OsPt4 [R-3m] by r²SCAN -> crystallographic density Dx 21.47 g/cm3, ΔE vs. competing phases 42 meV per atom, cohesive energy per atom 6.13 eV/atom, DOS at EF 1.21 per eV per atom
Mg3Ga2S6 [No. 166] by r²SCAN -> crystallographic density Dx 3.06 g/cm3, ΔE vs. competing phases 5 meV per atom, cohesive energy per atom 3.89 eV/atom